DFT results

single Ti atom on freestanding monolayer 1H-WS2 with one W and three adjacent S atoms removed from the upper face, at the site with the largest binding energy by r2SCAN+rVV10 => height above the mid-plane of the sheet -0.17 Å, Bader charge on the Ti atom 1.47 e, site-projected moment of Ti (Hirshfeld scheme) 0.42 μ_B, N↑ − N↓ 2 μ_B, r_min(Ti–S) 2.30 Å, r_min(Ti–W) 2.92 Å
single Na atom on freestanding monolayer 1H-WS2 with one W and three adjacent S atoms removed from the upper face, relaxed adsorption geometry, approach from above by r2SCAN+rVV10 (remark: this method missed its lab check) => height above the mid-plane of the sheet 2.51 Å